r²SCAN run on Mo [Im-3m], ordered alloy formed by replacing 1 out of every 16 Mo atoms with Ga, neutral Mo15Ga cell of symmetry Pm-3m, in tension along [100], other stresses relaxed (remark: not checked against measurements; earlier instabilities weren't tested) finished: ideal tensile strength (ITS, first local maximum in true stress) = 25.7 GPa, nominal tensile strain at the stress maximum = 12.5 %, relative change in ideal tensile strength (ITS) compared with the undoped material = -18.4 %
r2SCAN+rVV10 run on rearranged form of amorphous Si₃N₄ with F and NH, after replacing 2.6 N per nm² by 3 F each, reaction N(surface) + 3 HF(g) → 3 F(surface) + NH3(g), 1.16 nm² cell (remark: not checked against measurements; a rebuilt layer, which a real surface needn't reach; its edge-sharing tetrahedra may be unusually reactive; one patch of a glass that a learned potential made) finished: mean reaction energy between 1.7 nm⁻² and this coverage = -3.15 eV
transition-state theory on PBEsol with r2SCAN+rVV10's prefactor run on one Pt adatom on monolayer WS₂ stretched biaxially by 1.5% (remark: the same calculation in r2SCAN+rVV10 missed its lab check on barriers) finished: jump rate per path along the easiest diffusion direction at 25 °C = 0.17 s⁻¹, jump rate per path along the easiest diffusion direction at 100 °C = 90 s⁻¹, jump rate per path along the easiest diffusion direction at 250 °C = 110000 s⁻¹, jump rate per path along the easiest diffusion direction at 400 °C = 5.9e+06 s⁻¹
PW6B95-D3(BJ)//ωB97X-D3(BJ) run on gas-phase abstraction W((CH3)3CN)2(N(CH3)2)2 + CH3 → W((CH3)3CN)2(CH3NCH2)(N(CH3)2) + CH4 (remark: the same calculation in ωB97M-V missed its lab check on activation energies) finished: ΔH‡(298 K) relative to separated reactants on the doublet surface = 19.7 kJ mol⁻¹
TASK run on W_Hf near the a-HfO₂/monolayer WSe₂ interface, 5.9 Å into the amorphous HfO2 from interface 1, at a site bonded to 7 O (remark: one site in one model; the same calculation in HSE06 missed its lab check) finished: defect effective U parameter centered on charge state +1 = 0.08 eV
r²SCAN run on amorphous In-Ga-Zn oxide (In:Ga:Zn = 5:1:6), In atom (with a share of the trapped electrons; neighbours O at 2.16, 2.18 and 2.21 Å; nearest metal Zn at 3.06 Å; 2.33 Å from the defect) at an O vacancy holding two H (charge 0; as one H on metal and a hydroxyl; the missing O was bonded to 2 In and 1 Ga; nearest metals Ga at 1.9 Å, In at 2.3 Å, In at 2.5 Å, Zn at 3.2 Å and Zn at 3.8 Å) (remark: such values missed their lab check, which had only other elements; a learned potential made the glass; it may ionize in a larger cell) finished: C_Q (e²qQ/h) of ¹¹⁵In = -250 MHz, electric field gradient asymmetry parameter = 0.54
LAK on r2SCAN geometries run on a-InGaZnO₄ (low density, 5.24 g/cc), In atom (bonded to 5 O; to 6 O without the defect; 2.87 Å from the defect) at an O vacancy with one H 3.9 Å away (charge -1; as H on metal; the missing O was bonded to 2 In and 1 Ga; the metals nearest to the vacant site are In at 1.6 Å, In at 2.0 Å, In at 2.9 Å, In at 3.5 Å and Ga at 3.5 Å) (remark: such values missed their lab check, which had only other elements; a learned potential made the glass; metals trap two of the electrons, and in HSE06 such forms are almost never as stable as charge +1) finished: C_Q (e²qQ/h) of ¹¹⁵In = 397 MHz
HSE06//r2SCAN+rVV10 run on 4H-SiC(0001) with each top Si singly capped by H, 3.1 H per nm² of which are replaced by Br, removal of one surface atom as SiBr(g), 0.98 nm² cell (remark: not checked against measurements; an upper bound; on the hexagonally stacked one of this polytype's two terraces) finished: removal energy at the easiest site found, with any ligands taken from the surface = 9.24 eV
RPBE//rev-vdW-DF2 run on surface reaction HCOOH_ads → COOH_ads + H_ads on Ru(0001) with 2.0 × 10¹⁴ cm⁻² of preadsorbed CH₂CHCHCH₂, 1.02 nm² cell finished: Ea from the adsorbed reactant = 0.60 eV, reverse Ea relative to isolated adsorbed products = 1.36 eV, ETS(covered) − ETS(clean), both relative to the gas phase = 0.19 eV
HSE06-D3(BJ)//r2SCAN+rVV10 run on H-terminated Ge(110) (one H per surface Ge atom), etch step (*Ge)(*GeH)GeF2 + HF(g) + HF(g) → (*Ge)GeF3 + *GeH2 + HF(g) (HF breaking the Ge-Ge chain bond, with a second HF as the proton's relay; once the site has reacted with 1 HF), 1.36 nm² cell (remark: its k-points omit Γ, so the gap may be too wide) finished: E_LUMO − E_vac of the slab (after the step, any gaseous product desorbed) = -3.51 eV
ωB97X-D3(BJ) run on transition state of the gas-phase protolysis Al(N(CH3)2)3 + PH3 → Al(N(CH3)2)2(PH2) + HN(CH3)2, singlet path finished: Al···N separation in the bond undergoing cleavage = 1.88 Å, Mayer bond order (MBO) of the Al–N bond being broken = 0.77, H···P separation in the bond undergoing cleavage = 1.70 Å, Mayer bond order (MBO) of the H–P bond being broken = 0.53, length of the forming Al–P bond = 2.73 Å, Mayer bond index for the forming Al-P bond = 0.51
PBE0-D3(BJ)//ωB97X-D3(BJ) run on gaseous Mo(CO)5(PH3), name: pentacarbonyl(phosphine)molybdenum (remark: not checked against measurements) finished: AEA to a weakly bound anionic complex of fragments = 0.69 eV, vertical detachment energy of the anion (weakly bound fragments) = 2.13 eV
r2SCAN+rVV10 run on short-circuited Co(0001)/Pca2_1-ZrO₂(111)/Co(0001) heterostructure, 6 cation planes thick, hcp Co strained to fit the film, abrupt single-domain model, polarization counted from cubic fluorite, planes counted from the interface that the polarization points away from (remark: not checked against measurements; an electrode reconstructed) finished: average atoms-in-molecules (AIM) charge per cation in cation layer 1 = 2.58 e, average atoms-in-molecules (AIM) charge per cation in cation layer 2 = 2.68 e, average atoms-in-molecules (AIM) charge per cation in cation layer 3 = 2.68 e, average atoms-in-molecules (AIM) charge per cation in cation layer 4 = 2.68 e, average atoms-in-molecules (AIM) charge per cation in cation layer 5 = 2.68 e, average atoms-in-molecules (AIM) charge per cation in cation layer 6 = 2.51 e
PBEsol ΔSCF on r2SCAN+rVV10 geometries run on hydroxyl-covered monoclinic HfO₂(001) with a bridging OH density of 7.6 × 10¹⁴ cm⁻², F atom (in F5Mo; bonded to Mo; accepting an H bond from O; one of 4 alike) of reacted MoF6 (split into F5MoO (with O from the slab, on Hf) and F (on Hf)), coverage 0.95 per nm² (remark: not checked against measurements; other products may be lower) finished: F 1s binding energy shift relative to F bonded to Mo in gas-phase MoF₆ = -2.45 eV
GGA-PBEsol run on a single H adatom on V(110) finished: nearest-neighbor V distance at the saddle point of the minimum-barrier hop = 1.80 Å, height above the topmost atom of the clean surface at the saddle point of the lowest-barrier hop = 1.24 Å, Bader partial charge at the lowest-barrier hop's transition state = -0.53 e, Hirshfeld spin moment (absolute value) of the diffusing adatom at the top of the lowest hopping barrier = 0.00 Bohr magnetons
r²SCAN run on (B, La) co-doped layered hexagonal AlN with 4.17% B and 4.17% La on the cation sites, layers held flat, stress-free, one quasi-random Al44B2La2N48 cell (remark: not checked against measurements) finished: unit-cell edge length a = 3.324 Å, unit-cell dimension along the c axis = 4.257 Å
HSE06 ΔSCF on r2SCAN+rVV10 geometries run on bare GaN (10-10) substrate, N atom (bonded to N, and to N of the surface) of intact adsorbed N2O, coverage 1.01 per nm² (remark: not checked against measurements) finished: N 1s core-electron binding energy shift (ΔCEBE) relative to N bound to N in an isolated N₂O molecule = -3.92 eV
DD-PBE0 on HSE06 geometries run on cubic C [Fd-3m], nitrogen–magnesium complex (N_C–Mg_C), charge +1, spin 1, about C3v symmetry, nucleus: C with 3 C at 1.48 to 1.49 Å and 1 Mg at 1.87 Å, with the most spin, mean of 3 alike finished: isotropic ¹³C hyperfine coupling constant = 26.5 MHz, dipolar part of the ¹³C hyperfine interaction, (A∥ − A_iso)/2 = 24.5 MHz, Voronoi spin population of the atom = 0.394 electrons
r²SCAN run on TiN [Fm-3m], ordered alloy formed by replacing 1 out of every 8 N atoms with F, neutral Ti8N7F cell of symmetry Fm-3m, in tension along [100], other stresses relaxed finished: smallest titanium–fluorine separation at maximum stress between atoms that were neighbours at zero strain = 2.22 Å, max. Ti-F interatomic distance at max. stress (zero-strain neighbor list) = 2.72 Å, smallest titanium–nitrogen separation at maximum stress between atoms that were neighbours at zero strain = 1.96 Å, max. Ti-N interatomic distance at max. stress (zero-strain neighbor list) = 2.41 Å
ωB97M-V//ωB97X-D3(BJ) run on separation of the isolated, weakly bound cluster anion CoCl₂(AsH₃)⁻ into CoCl(AsH₃) and Cl⁻ (remark: not checked against measurements) finished: 0 K dissociation energy = 2.12 eV
PBEsol on HSE06 geometries run on bixbyite In2O3 [Ia-3], Ti on In's site next to interstitial O, charge +2, spin 1/2, on the In site with 6 O at a mean 2.19 Å, about C1 symmetry finished: combined contribution of all indium atoms to the net spin magnetisation = 0.00 electrons, combined contribution of all oxygen atoms to the net spin magnetisation = 1.02 electrons, combined contribution of all titanium atoms to the net spin magnetisation = -0.02 electrons
r2SCAN+rVV10//rev-vdW-DF2 run on reaction SiH3N(CH3)2* → N(CH3)2* + SiH3* on Ru/Si-terminated CsCl-type RuSi(110) precovered with 7.2 Cl per nm², 0.97 nm² cell (remark: the same calculation in rev-vdW-DF2 missed its lab check on clean surfaces' barriers; the surface itself rearranges; the layer rearranges into a higher form than its reference, and a lower one may exist; the barrier may be too high, as the path starts above the reactants' lowest state; only an estimate, as no saddle converged) finished: Ea from the adsorbed reactant = 2.94 eV
PBE0-D3(BJ)/SMD//B3LYP-D4 run on H₂O₂/F⁻ oxidation of the Ge-Ge bond in GeH(OH)₂-GeH₃, a cluster model of germanium, in water, 3 further explicit waters, etchant at 1 mol/L, its parts already together, multistep oxidation (remark: this method missed its lab check; ωB97M-V's barriers for Ge and SiGe are far above those from measured etch rates) finished: Gibbs free energy barrier at 25 °C (largest rise from the reactants or any preceding minimum) = 110.2 kJ mol⁻¹, log10 of the reaction rate per bond in 1/s from the Eyring equation at 25 °C with the preassociated etchant complex at 1 M = -6.5
B2GP-PLYP-D3(BJ)//ωB97X-D3(BJ) run on the gas-phase dissociative electron attachment e⁻ + Ti(OtBu)4 → Ti(OtBu)3 + OtBu⁻ (remark: not checked against measurements) finished: minimum energy thermochemically required for the reaction at 0 K = 2.63 eV
LAK on r2SCAN geometries run on amorphous indium gallium zinc oxide with an atomic ratio of In:Ga:Zn = 2:1:1, In atom (bonded to 6 O; 3.99 Å from the defect) at an O vacancy holding one H (charge -1; as H on metal; the missing O was bonded to 2 In and 1 Ga; nearest metals In at 2.0 Å, In at 2.1 Å, Ga at 2.1 Å, Zn at 2.7 Å and Zn at 3.2 Å) (remark: such values missed their lab check, which had only other elements; a learned potential made the glass; it may ionize in a larger cell; metals trap two of the electrons, and in HSE06 such forms are almost never as stable as charge +1) finished: C_Q (e²qQ/h) of ¹¹⁵In = -150 MHz
LAK on r2SCAN geometries run on indium zinc oxide (amorphous, 1 In per 3 Zn), O atom (bonded to 1 In and 3 Zn; 3.72 Å from the defect) at interstitial H (charge -1; as a hydroxyl; nearest metals Zn at 2.3 Å, Zn at 2.4 Å, Zn at 2.5 Å, Zn at 2.5 Å and Zn at 2.5 Å) (remark: such values missed their lab check; a learned potential made the glass; it may ionize in a larger cell; metals trap two of the electrons, and in HSE06 such forms are almost never as stable as charge +1) finished: oxygen-17 quadrupolar coupling C_Q = 2.63 MHz
r2SCAN with HSE06 band edges run on tetragonal ordered In₀.₅Al₀.₅P [P-4m2], molybdenum at the aluminum position (remark: such peaks were too low in GaN) finished: luminescence band maximum for radiative capture of a hole by the defect with charge 0 = 1.15 eV
LAK on r2SCAN geometries run on indium zinc oxide (amorphous, 1 In per 1 Zn), In atom (bonded to 6 O at 2.11 to 2.31 Å) (the lower in coupling of 2 such), defect-free, quenched sample 5 (remark: such values missed their lab check, which had only other elements; a learned potential made the glass; the sign means little, as η is near 1) finished: C_Q (e²qQ/h) of ¹¹⁵In = -99 MHz
RPBE on rescaled rev-vdW-DF2 geometries run on Rh_Ni substitutional defect in the first atomic layer of the Ni-terminated δ-Ni₂Si(100) surface, axes b < a < c (remark: the same calculation in rev-vdW-DF2 missed its lab check on pure metals; run without spin, though it may be magnetic) finished: segregation energy relative to the equivalent site 4.4 Å below the surface (negative if this site is favored) = 0.10 eV
GGA-PBEsol run on tetragonal CuAl₂ [I4/mcm], randomly distributed substitutional Mg on Al sites, 11.9 per 100 lattice sites, or 18% of the Al sites finished: RMS atomic displacement from lattice sites = 0.09 Å, maximum principal strain across cells, referenced to the volume-matched perfect crystal, with an uncertainty of up to 2 percentage points = 1.0 %
HSE06 on r2SCAN geometries run on indium gallium oxide (amorphous, 1 In per 1 Ga), O atom (bonded to 2 In and 1 Ga; 3.96 Å from the defect) at an O vacancy (charge 0; the missing O was bonded to 3 Ga; nearest metals Ga at 1.5 Å, Ga at 1.6 Å, Ga at 2.4 Å, In at 3.4 Å and Ga at 3.4 Å) (remark: such values missed their lab check; a learned potential made the glass) finished: oxygen-17 quadrupolar coupling C_Q = 4.19 MHz
HSE run on tetragonal BaTiO₃, bismuth at the titanium position (remark: the perfect host is probably unstable at 0 K) finished: nearest-neighbour Bi–O distance, charge state +1 = 2.05 Å, bismuth displacement from the lattice site in the +1 charge state = 0.14 Å, nearest-neighbour Bi–O distance, charge state -1 = 2.22 Å, bismuth displacement from the lattice site in the -1 charge state = 0.07 Å